{"compound": "Si-N cleavage reaction in the SiN_x wet etch by aqueous H3PO4 (model cluster Si(NH2)3-NH2)", "system": "1 extra explicit H2O, 1 M etchant, associative mechanism", "method": "ωB97M-V/C-PCM//B3LYP-D4", "remark": "this method missed its lab check; the change with temperature is unreliable; ωB97M-V's Si-N barriers are far below those from measured etch rates", "log10 k (Eyring, per bond, k in s⁻¹, 80 °C, 1 M etchant)": 9.1, "log10 k (Eyring, per bond, k in s⁻¹, 160 °C, 1 M etchant)": 8.0}
{"compound": "clean (-111)-oriented monoclinic HfO2 surface", "system": "surface Hf atom (bonded to 6 O, and to O of the adsorbate; 1.3 Å below the adsorbate-free surface's top heavy atom) beside intact adsorbed H2O2, adsorbed at a surface density of 0.76 × 10¹⁴ per cm²", "method": "PBEsol ΔSCF on r2SCAN+rVV10 geometries", "remark": "its lab check passed, but had no case like this; at best metastable, as a reacted form is lower; less sure for a transition metal in a compound", "Hf 4f7/2 chemical shift referenced to the substrate's own Hf 4f7/2 line [eV]": 0.00}